Simulation summary

clean (010) face of orthorhombic NiSi (Pnma, shortest axis b), C atom (in C8H13Pt; bonded to 3 H and C) of reacted Pt(MeCp)Me3 (split into C8H13Pt (on Si) and CH3 (on Si)), coverage 0.89 × 10¹⁴ cm⁻²
functional: r2SCAN ΔSCF on r2SCAN+rVV10 geometries
remark: not checked against measurements; the thin slab distorts; the surface is metastable, as it has a lower form; other products may be lower
initial-state part of the C 1s shift (relative to C bonded to 3 H and C in gaseous Pt(MeCp)Me3, after adding the adsorbate-free surface's work function): 1.04 eV

tantalum carbide (TaC) (#225), Ni replacing Ta (NiTa)
functional: optB86b-vdW on r2SCAN geometries
remark: not checked against measurements
dissolution energy of Ni with elemental bulk Ni and Ta as reference states: 3.66 eV

CuAu-ordered Ga₀.₅Al₀.₅As (#115), W replacing Al (WAl), ordered alloy
functional: HSE06
remark: spin-orbit coupling matters here, and is left out; less sure for a partly filled d or f shell
ε(+/0) − Ev: 1.09 eV
Ec − ε(+/0): 0.75 eV
ε(0/-) − Ev: 1.68 eV
Ec − ε(0/-): 0.16 eV

bare C54-TiSi2(001), F atom (bonded to Si of the surface) of reacted NF3 (split into N (on Si and Ti), F (on Si) and 2 × F (on Ti)), coverage 0.64 per nm²
functional: r2SCAN+rVV10
remark: the thin slab distorts; the surface is metastable, as it has a lower form; other products may be lower
adsorbate–surface F–Si bond length: 1.60 Å
height along the surface normal, measured from the adsorbate-free slab's topmost heavy atom: 2.3 Å